DFT results

Compound; Space group; System; Functional; V/N [Å³/atom]
NaGeCl3; R3c; +2.25% (0001) biaxial strain; r²SCAN; 30.6
ordered BBr0.5I2.5; Pm; under 8 GPa; PBEsol+D3(BJ); 24.4
CaB2Te4; Cccm; -; HSE; 26.8
OF2; I41/amd; -; HSE06+D3(BJ); 19.5
ZnAgIn; P4/nmm; -; PET-OMat-S (machine-learned potential); 19.7
Y2Ag2Sn; P2/m; -; r²SCAN; 23.7
Cs2GeF4Br2; I4/mmm; -; HSE12s; 29.3
PdAgCu; P3m1; -; GGA-PBEsol; 14.2
In3GaP3As; Amm2; -; PET-MAD-S 1.6 (machine-learned potential); 25.0
Ca2HfZrP4; P2/m; -; r²SCAN; 21.1
ordered In0.25Al0.75P; I-42m; -; mBEEF; 21.6
BaIr2Sn2; I4/mmm; -; r²SCAN; 24.1
GaAl2P2Sb; I-4m2; -; MS2; 23.1
Bi3SbSe6; Pm; -; PET-MAD-S 1.6+D3(BJ) (machine-learned potential); 28.4
Pb2Ge2STe3; R3m; -; GGA-PBEsol; 27.7
Ca2CoPt3; C2/m; -; HSE; 18.3